Computed values

| Crystal | System | Method | Remark | Electron affinity (from the bulk band edge, polarization's positive face) [eV] |
|---|---|---|---|---|
| unsupported (100) nanosheet comprising 6 cationic layers of orthorhombic Pca21-Hf0.5Zr0.5O2 | c is the polar axis, cation planes alternate between Hf and Zr, in-plane strain +3% (biaxial), nothing adsorbed | HSE06 on r²SCAN+rVV10 geometries | not checked against measurements; it may have no barrier to the lower form; only metastable; the k-mesh can miss a band edge | 2.71 |